DFT results

HSE06+BSE predicts that Ag2InCl3 (Immm, #71) has a refractive index n at 589 nm with electron-hole interaction of 2.317.
HSE06+BSE gives Li3ClI2 (Imm2, #44) (ε_biax = +0.75% in the (001) plane) a refractive index n at 589 nm with electron-hole interaction of 1.983.
HSE06+BSE gives CsRbK4Te2H2 (I4/mmm, #139) (-4.5% [110] uniaxial strain) a refractive index n at 589 nm with electron-hole interaction of 2.365.
HSE06+BSE gives AlN (R3m) (at 7.5 GPa) a refractive index n at 589 nm with electron-hole interaction of 2.157. In experiments on AlN (P63mc) at ambient pressure, the refractive index is 2.2.
HSE06+BSE gives BaSrHf2O6 (R3, #146) ([0001]–[11-20] shear strain: +1.5%) a refractive index n at 589 nm with electron-hole interaction of 2.029.
HSE06+BSE gives silicon carbide (P42/mnm, #136) a refractive index n at 589 nm with electron-hole interaction of 2.669. As measured, SiC (hexagonal, P63mc) has a refractive index of 2.68 (single crystal, at 495.9 nm, 298 K).
HSE06+BSE predicts that anatase titanium dioxide (I41/amd, #141) has a refractive index n at 589 nm with electron-hole interaction of 2.560. Experimentally, it has a refractive index of 2.55 (anatase, in air).
G0W0+BSE predicts that In3AlO6 (P-6m2) (+1.6% uniaxial strain along [11-20], other dimensions held) has a refractive index n at 589 nm with electron-hole interaction of 2.008.
HSE06+BSE predicts that BaSr2CaS4 (P2/m, #10) has a refractive index n at 589 nm with electron-hole interaction of 2.392.
HSE06+BSE predicts that Sr2HfO4 (Pbam, #55) has a refractive index n at 589 nm with electron-hole interaction of 1.978.
HSE06+BSE gives barium aluminate (Ama2, #40) (ε_biax = +1% in the (001) plane) a refractive index n at 589 nm with electron-hole interaction of 1.793. In the lab, unstrained BaAl2O4 (P63) shows a refractive index of 1.683 (at 589 nm).
G0W0+BSE predicts that MgZnO2 (R3m) (+1.2% biaxial strain in the (10-10) plane) has a refractive index n at 589 nm with electron-hole interaction of 1.960.